Calculations on an O atom (bonded to 3 In at 2.01 to 2.11 Å) in amorphous In-Ga oxide (In:Ga = 3:1) (defect-free, quenched sample 7) with HSE06 on r²SCAN geometries (remark: such values missed their lab check; a learned potential made the glass) yield a NQCC C_Q for ¹⁷O of 5.96 MHz. Calculations on an O atom (bonded to 2 Ga and 1 Zn; 4.00 Å from the defect) at an O vacancy with one H 2.6 Å away (charge -1; as H on metal; the missing O was bonded to 1 Ga and 3 Zn; the metals nearest to the vacant site are Ga at 1.5 Å, Zn at 1.7 Å, Zn at 1.8 Å, Zn at 3.0 Å and Ga at 3.3 Å) in amorphous phase of In-Ga-Zn-O with 1:3:2 cation stoichiometry with LAK on r²SCAN geometries (remark: such values missed their lab check; a learned potential made the glass; metals trap two of the electrons, and in HSE06 such forms are almost never as stable as charge +1) yield a NQCC C_Q for ¹⁷O of 5.45 MHz. Calculations on an O atom (bonded to 3 Ga at 1.83 to 1.92 Å) (the 3rd highest in coupling of 3 such) in amorphous Ga-Zn oxide (Ga:Zn = 5:1) (defect-free, quenched sample 6) with HSE06 on r²SCAN geometries (remark: such values missed their lab check; a learned potential made the glass) yield a NQCC C_Q for ¹⁷O of 4.56 MHz. With HSE06 on r²SCAN geometries, we obtain for an O atom (bonded to 3 Ga; 2.48 Å from the defect) at an O vacancy (charge +2; the missing O was bonded to 4 Ga; nearest metals Ga at 2.1 Å, Ga at 2.1 Å, Ga at 2.3 Å, Ga at 2.4 Å and Ga at 3.1 Å) in amorphous Ga₂O₃ (remark: such values missed their lab check; a learned potential made the glass) a NQCC C_Q for ¹⁷O of 7.03 MHz.